Calculated properties

| formula | space group | case | functional | remark | result | lab value |
|---|---|---|---|---|---|---|
| hafnium digermanide | No. 180 | (0001) surface, 7.0 Å thick film | DFT (LDA) | doubtful | mean density of states in a window of roughly ±0.2 eV centred on E_F 0.693 states/eV per atom | - |
| RbCrVCl6 | No. 149 | - | HSE12s | - | max. atomic spin moment m_s 2.957 μB | - |
| Mn2Fe3Pd | No. 12 | (010) surface, 7.0 Å thick film | DFT (r2SCAN) | doubtful: it includes the strain energy of another functional's geometry | surface energy per unit area 1.4 J/m2 | - |
| Sc2Zn3In3 | No. 47 | Nb atom occupying a Sc lattice site (Nb_Sc), 25% Nb doping | HSEsol | - | mean density of states in a window of roughly ±0.4 eV centred on E_F 0.281 states/eV per atom | - |
| Sc3PdO | - | (100) film, about 9 Å thick (on the ordered crystal's own axes) | DFT (r2SCAN) | - | work function 2.8 eV | - |
| YAuO | No. 129 | (100) surface, 9.5 Å thick film | DFT (PBEsol) | - | ionization potential 3.7 eV | - |
| BaSrSe2O6 | No. 148 | neutral H interstitial (H_i), periodic cell with 30 atoms | r2SCAN+rVV10 | doubtful | theoretical largest spacing between adjacent energy levels near the Fermi level 2.053 eV | - |
| TaRhCu4 | No. 216 | Fe atom occupying a Rh lattice site (Fe_Rh), 1/4 substitution | DFT (r2SCAN) | - | mean density of states in a window of roughly ±0.4 eV centred on E_F 0.502 states/eV per atom; near-E_F spin polarization -15.94 %; net spin magnetic moment per cell 1.098 μB; max. atomic spin moment m_s 2.682 μB | - |
| In2AlN2P | Pm | As substituting for P (next to 4 In), 1 in 4 | DFT (r2SCAN) | - | a-axis lattice constant 6.260 Å; lattice parameter b 3.569 Å; c-axis lattice parameter 8.940 Å; average distance from the dopant site to its 4 nearest neighbors 2.480 Å; volumetric strain based on volume per atom 0.851 % | - |
| Ba2AgAuAs2 | P-6m2 | neutral Ag vacancy, 24-atom cell | optB88-vdW | - | mean density of states in a window of roughly ±0.4 eV centred on E_F 0.221 states/eV per atom | - |
| Cu2O | P43212 | (101) surface, 10.5 Å film | BEEF-vdW | doubtful: the cells may differ in a second way, such as a distortion that only some of them made, so their differences needn't come from the stated change | ionization potential 5.2 eV | Cu2O (Pn-3m): ionisation energy = 5.4 eV |
| WCr4Al | No. 216 | - | SCAN+rVV10 | - | mean density of states in a window of roughly ±0.4 eV centred on E_F 0.588 states/eV per atom | - |
| SnPb3Se4 | No. 8 | - | vdW-DF2 | doubtful: it includes the strain energy of another functional's geometry | mixing energy relative to SnSe and PbSe in the Pnma structure -2.645 meV atom⁻¹ | - |
| Nb3WSeTe7 | No. 8 | Sb atom occupying a Se lattice site (Sb_Se), 1/4 substitution | rVV10 | doubtful: the cells may differ in a second way, such as a distortion that only some of them made, so their differences needn't come from the stated change | mean density of states in a window of roughly ±0.4 eV centred on E_F 0.695 states/eV per atom | - |
| Ti2Pt2S3Se5 | No. 6 | P atom occupying a S lattice site (P_S) (site 3 of 3), 1/6 substitution | rVV10 | - | mean density of states in a window of roughly ±0.4 eV centred on E_F 0.392 states/eV per atom | - |
| Zr5S2Se8 | No. 12 | neutral Se vacancy (V_Se) (site 4 of 4), 30-site supercell, all Δμ = 0 relative to the elemental phases | rVV10 | - | formation enthalpy 3.1 eV | - |
| La4P3F | Cmmm | B substituting for P (site 1 of 2), 1 in 12 | DFT (r2SCAN) | - | mean density of states in a window of roughly ±0.4 eV centred on E_F 0.383 states/eV per atom | - |
| Pd3Te2 | No. 155 | (0001) surface, 5.3 Å thick film | r2SCAN+rVV10 | - | theoretical band-gap energy 0.0 eV | - |
| plumboselite (Pb3SeO5) | - | isolated sheet, 1 ML | hybrid DFT (HSE06) | - | CBM depth below vacuum 2.0 eV | - |
| MnIr5 | - | (010)-oriented slab, ca. 11 Å thick | BEEF-vdW | - | work function 5.5 eV | - |
| Y5Ru2Au | No. 69 | - | r2SCAN+SOC | - | mean density of states in a window of roughly ±0.4 eV centred on E_F 0.744 states/eV per atom | - |
| Ti3Te2 | No. 139 | isolated sheet, thickness of 2 layers | mBEEF | - | work function 4.3 eV | - |
| Ir2NiO6 | No. 136 | (001) surface, 13.9 Å thick film | optB88-vdW | - | work function 5.8 eV | - |
| Cs4Cu2SbBi | No. 38 | Hg atom occupying a Cu lattice site (Hg_Cu), 1/8 substitution | DFT (r2SCAN) | - | a-axis lattice constant 7.045 Å; lattice parameter b 11.87 Å; c-axis lattice parameter 8.062 Å; average distance from the dopant site to its 2 nearest neighbors 2.816 Å; volumetric strain based on volume per atom 1.291 % | - |
| AgCuAl | No. 11 | (100) surface, 8.2 Å thick film | DFT (PBEsol) | - | mean density of states in a window of roughly ±0.2 eV centred on E_F 0.300 states/eV per atom | - |
| Pd5Au2Zn2 | No. 12 | (010) surface, 4.0 Å thick film | HISS | - | mean density of states in a window of roughly ±0.2 eV centred on E_F 0.258 states/eV per atom | - |
| WTi2SiC4 | No. 6 | neutral C vacancy (V_C) (next to 2 Si and 2 W), periodic cell with 32 atoms | HISS | - | mean density of states in a window of roughly ±0.4 eV centred on E_F 0.227 states/eV per atom | - |
| ZrMo4 | No. 87 | - | EAM (force field) | - | volume 16 Å³/atom | - |
| BaAu2SnSe2S2 | No. 5 | - | PET-OMat-S (machine-learned potential) | - | K_0 24 GPa | - |
| ScHfZn2 | P4/mmm | (110) surface, 9.2 Å film | DFT (r2SCAN) | - | mean density of states in a window of roughly ±0.2 eV centred on E_F 0.861 states/eV per atom | - |
| Pt2AgSe3 | No. 164 | - | hybrid DFT (HSE06) | - | formation enthalpy -0.4 eV/atom | - |
| Nb2ZrVB3 | Cm | - | DFT (r2SCAN) | - | volume 14 Å³/atom | - |